the gas-phase protolysis NiCp2 + CH3OH → Ni(CH3O)Cp + CpH was studied in r²SCAN-D4//ωB97X-D3(BJ) (remark: the same calculation in ωB97M-V missed its lab check on activation energies; the saddle lies below the separated products), where its enthalpy barrier at 298 K with respect to the free reactants on the triplet potential energy surface equals 78.6 kJ/mol.

The etch step (*O)2SiF2 + HF(g) → (*O)SiF3 + *OH (HF breaking the Si-O back bond; once the site has reacted with 1 HF) on amorphous SiO2 with 4.1 OH per nm² (at a site where one Si atom starts bonded to F at 1.57, F at 1.58, O at 1.59, O at 1.61 Å, 1.45 nm² cell) was studied in RPBE//r²SCAN+rVV10 (remark: not checked against measurements; one patch of a glass that a learned potential made; one site of one small amorphous model; the surface is metastable, as it has a lower form), where its pre-reaction adsorption energy, negative for a bound state equals -0.28 eV and its reaction energy with the separated reactants as the zero of energy equals -0.48 eV.

the gas-phase reaction MoO2Br2 + B(OH)(OSiH3)2 → MoO(OB(OSiH3)2)(OH)Br2 (second reactant: a molecular model of boron's hydroxyl; surface modeled: silica) was studied in PW6B95-D3(BJ)//ωB97X-D3(BJ) (remark: not checked against measurements; part of the path wasn't followed, so the barrier may be higher), where its enthalpic barrier at 298 K from infinitely separated reactants along the singlet reaction path equals 81.9 kJ/mol.

Within DFT-PBEsol, a kink in the A step (close-packed, with a square microfacet) on the (111) surface of Cu (space group Fm-3m) (unreconstructed, from the vicinal (15 13 23) surface with kinks 11.4 Å apart and terraces 8.3 Å wide) (remark: the same calculation in r2SCAN+rVV10 missed its lab check; not converged with the slab's thickness or the k-mesh) is found to have an E_kink of 148 meV, an estimated mean separation of thermally excited kinks (25 °C, independent-kink approximation) of 40 nm, an estimated mean separation of thermally excited kinks (200 °C, independent-kink approximation) of 5.0 nm and an estimated mean separation of thermally excited kinks (400 °C, independent-kink approximation) of 1.9 nm.